DFT results

Compound & Symmetry & Case & Theory & Remark & Result \\
\hline
orthorhombic NpLi3O4 & Fmmm & - & DFT-r2SCAN & - & E_f -2.7 eV/atom \\
tetragonal Y4CSn2 & I4/mmm & - & SCAN+rVV10 & doubtful: it includes the strain energy of another functional's geometry & E_f -0.9 eV/atom \\
6R-TaSe2 & R3m & at 4.5 GPa & r²SCAN+D3(BJ) & - & change in cell volume -7.776 % \\
ErSH & P-6m2 & - & SevenNet-l3i5 (machine-learned potential) & - & B_0 91 GPa \\
orthorhombic AuIn5Sb6 & C222 & - & DFT-PBEsol & - & E_f 0.0 eV/atom \\
trigonal AgScSe2 & P3m1 & - & DFT-PBEsol & - & lowest ω_opt(Γ) (< 0 if imaginary) 58.15 cm-1; mean electronic dielectric constant ε_∞ 10.44; polarization-averaged long-wavelength refractive index 3.232 \\
Pb3ZnS4 & P4/mmm & - & MS-B86bl & doubtful & CBM effective mass 0.21 m_e \\
trigonal AlRuKH6 & P312 & - & MACE-MPA-0 (machine-learned potential) & - & elastic stiffness coefficient c44 6.20 GPa; Poisson's ratio from the Hill-averaged bulk and shear moduli 0.323; polycrystalline longitudinal elastic wave velocity v_l 5.000 km s⁻¹; polycrystalline transverse sound velocity 2.558 km s⁻¹; Θ_D (elastic) 380.9 K \\
FePdSb & P4/nmm & - & r²SCAN+SOC & - & magnetic moment 0.9 μB per atom \\
trigonal Co7Cu5 & P3m1 & cell parameters taken from Ru5Co7 & DFT-PBEsol & - & calculated band gap 0.0 eV \\
tetragonal IrCaNaH6 & P4/nmm & (001) biaxial strain, ε = +0.8% & DFT-HSE06 & - & V/N 11 Å3/atom \\
C2H7N3O2 & P-1 & -2.4% biaxial strain in the (010) plane & r²SCAN+D3(BJ) & - & CBM effective mass 3.25 m_e \\
trigonal GeAs4STe6 & P-3m1 & (0001) biaxial strain, ε = +0.5% & SCAN+rVV10 & - & energy difference ΔE with respect to the unstrained lattice 0.390 meV per atom; average of the two in-plane principal stresses (tension taken as positive) 0.514 GPa \\
Ba2LuWO6 & C2/m & on the lattice of Ca2LuWO6 & DFT-PBEsol & - & mean nearest-neighbor separation 2.088 Å; ⟨d_NN⟩ (Ba site, 5-fold coordination) 2.750 Å \\
trigonal AlGa7TeSe7 & P3m1 & pressurized to 1 GPa & rev-vdW-DF2 & - & V/N 25 Å3/atom \\
tetragonal CdPb4S3Se2 & I4mm & - & PET-OMat-S (machine-learned potential) & - & lowest ω_opt(Γ) (< 0 if imaginary) -28.82 cm-1 \\
Cu6SiGe & Pmm2 & -1% uniaxial strain along [100] & DFT-PBEsol & - & reflectance at 589 nm 53.42 %; index of refraction n for 589 nm light 2.999; extinction coefficient at 589 nm 3.124; index of refraction n for 193 nm light 1.400; extinction coefficient at 193 nm 2.084 \\
monoclinic Ga4ScY3O12 & Pm & - & rev-vdW-DF2 & - & CBM effective mass 0.51 m_e \\
rhombohedral WCr4C4N & R-3m & - & DFT-PBEsol & - & V/N 9 Å3/atom \\
Cr7Ga3 & C2/m & +4.5% uniaxial strain along [010] & TASK & - & magnetic moment 1.9 μB per atom \\
Cs3ClBr2 & P-3m1 & - & DFT-HSE06 & - & calculated band gap 5.5 eV \\
tetragonal HfKRbCl6 & I-4 & - & HLE16 & doubtful & CBM effective mass 4.24 m_e \\
orthorhombic HgCd2SSe2 & Cmc2_1 & - & Stillinger-Weber (force field) & without LO-TO splitting & highest optical phonon frequency at Γ 350 cm-1 \\
orthorhombic AlCoRh & Fmmm & - & OFR2 & - & mean density of states in a window of roughly ±0.2 eV centred on E_F 0.711 states/eV per atom; spin polarisation near the Fermi level -32.51 %; largest atomic spin magnetic moment 1.730 Bohr magnetons \\
orthorhombic PdAgCsSe2 & Imm2 & cell parameters taken from CsKPdSe2 & DFT-r2SCAN & - & calculated band gap 0.3 eV \\
AlB2-type VB2 & P6/mmm & (0001) biaxial strain, ε = -0.8% & DFT-r2SCAN & - & perpendicular strain ε_⊥ along the (0001) normal 0.391 % \\
Pd2TeSeO6 & Cm & +2% uniaxial strain along [010], other dimensions held & DFT-HSE06 & - & CBM effective mass 0.85 m_e \\
tetragonal Au5AgP & P4/mmm & cell parameters taken from MgAu5P & DFT (LDA) & - & mean density of states in a window of roughly ±0.2 eV centred on E_F 0.331 states/eV per atom \\
tetragonal Sc2B3N5 & I-4m2 & - & SCAN+rVV10 & - & CBM effective mass 0.63 m_e \\
orthorhombic CuC2N3 & Cmcm & - & HSE06+D3(BJ) & - & calculated min. direct gap 3.601 eV; median photon energy of the optical transitions 6.988 eV \\
trigonal Zn2SSe & P3m1 & - & DFT-r2SCAN & - & calculated min. direct gap 2.087 eV \\
Ti9Hg3CN2 & P-3m1 & - & DFT-r2SCAN & - & V/N 15 Å3/atom \\